Computed values

[scalar-relativistic Hartree-Fock] isolated system of one neutral vanadium atom and one neutral cadmium atom, lowest-lying state found, unrestricted orbitals (remark: unlike r2SCAN's): N_α − N_β at R = 0.25 Å = 3, N_α − N_β at R = 0.6 Å = 3, N_α − N_β at R = 1.2 Å = 5
[scalar-relativistic r2SCAN] isolated system of one neutral scandium atom and one neutral indium atom, lowest-lying state found, unrestricted orbitals: N_α − N_β at R = 2.2 Å = 4
[scalar-relativistic r2SCAN] isolated system of one neutral hydrogen atom and one neutral rubidium atom, lowest-lying state found, unrestricted orbitals: N_α − N_β at R = 1.3 Å = 0.00, N_α − N_β at R = 1.4 Å = 0.00, N_α − N_β at R = 1.5 Å = 0.00, N_α − N_β at R = 1.6 Å = 0.00, N_α − N_β at R = 1.8 Å = 0.00, N_α − N_β at R = 2 Å = 0.00
[scalar-relativistic Hartree-Fock] isolated system of one neutral sulfur atom and one neutral thallium atom, lowest-lying state found, unrestricted orbitals (remark: unlike r2SCAN's): N_α − N_β at R = 0.3 Å = 1, N_α − N_β at R = 0.35 Å = 1, N_α − N_β at R = 0.4 Å = 1, N_α − N_β at R = 0.45 Å = 3, N_α − N_β at R = 0.5 Å = 3
[scalar-relativistic CCSD(T)] isolated system of one neutral yttrium atom and one neutral cadmium atom, lowest-lying state found, unrestricted orbitals (remark: less sure, as one determinant describes the pair poorly; unlike r2SCAN's): N_α − N_β at R = 2.4 Å = 1
[scalar-relativistic LDA] isolated system of one neutral phosphorus atom and one neutral technetium atom, lowest-lying state found, unrestricted orbitals (remark: unlike r2SCAN's): N_α − N_β at R = 0.35 Å = 2, N_α − N_β at R = 0.9 Å = 0.00, N_α − N_β at R = 1.3 Å = 0.00, N_α − N_β at R = 2 Å = 2
[scalar-relativistic r2SCAN] an isolated pair of neutral Si and Au atoms, lowest electronic state found, spin-unrestricted: N_α − N_β at R = 0.6 Å = 1, N_α − N_β at R = 0.7 Å = 1, N_α − N_β at R = 0.8 Å = 1, N_α − N_β at R = 0.9 Å = 3, N_α − N_β at R = 1 Å = 3, N_α − N_β at R = 1.1 Å = 3
[scalar-relativistic r2SCAN] isolated system of one neutral nitrogen atom and one neutral magnesium atom, lowest-lying state found, unrestricted orbitals: N_α − N_β at R = 1.3 Å = 1, N_α − N_β at R = 2 Å = 3
[scalar-relativistic r2SCAN] isolated system of one neutral strontium atom and one neutral platinum atom, lowest-lying state found, unrestricted orbitals: N_α − N_β at R = 1.5 Å = 0.00, N_α − N_β at R = 1.6 Å = 0.00, N_α − N_β at R = 1.8 Å = 0.00, N_α − N_β at R = 2 Å = 0.00, N_α − N_β at R = 2.2 Å = 0.00
[scalar-relativistic r2SCAN] an isolated pair of neutral He and Ne atoms, lowest electronic state found, spin-unrestricted: N_α − N_β at R = 0.05 Å = 0.00, N_α − N_β at R = 0.07 Å = 0.00, N_α − N_β at R = 0.1 Å = 0.00, N_α − N_β at R = 0.125 Å = 0.00, N_α − N_β at R = 0.15 Å = 0.00, N_α − N_β at R = 0.2 Å = 0.00
[scalar-relativistic r2SCAN] isolated system of one neutral rubidium atom and one neutral lead atom, lowest-lying state found, unrestricted orbitals: N_α − N_β at R = 0.35 Å = 1, N_α − N_β at R = 0.4 Å = 3, N_α − N_β at R = 0.45 Å = 5, N_α − N_β at R = 0.5 Å = 5, N_α − N_β at R = 0.6 Å = 5, N_α − N_β at R = 0.7 Å = 1
[scalar-relativistic MP2] an isolated pair of neutral Li atoms, lowest electronic state found, spin-unrestricted (remark: unlike r2SCAN's): N_α − N_β at R = 0.5 Å = 0.00, N_α − N_β at R = 0.6 Å = 0.00